crystal  system  theory  result
perfect crystal of fcc Cu  tensile test along the (210) normal at 0 K with fixed in-plane lattice parameters and no shear, slip prevented by using the smallest cell, tension taken as positive  RPBE  normal stress at 18% strain 15.5 GPa; normal stress at 21% strain 16.2 GPa; normal stress at 24% strain 16.7 GPa; normal stress at 27% strain 17.0 GPa; normal stress at 30% strain 17.2 GPa; normal stress at 31.5% strain 17.2 GPa
B segregated interstitially to the Σ9 (114)[1-10] STGB in bcc Mo  0.21 nm² of GB area per B atom, stretched perpendicular to the GB plane at 0 K, in-plane lattice parameters fixed, bicrystal of 36 sites, 4.5 Å minimum width, GBs 14 Å apart, strain measured from the undoped bicrystal length, tension taken as positive  r²SCAN  normal stress at 0% strain -5.9 GPa; normal stress at 3% strain 6.8 GPa; normal stress at 6% strain 17.0 GPa; normal stress at 9% strain 25.0 GPa; normal stress at 12% strain 31.1 GPa; normal stress at 15% strain 35.3 GPa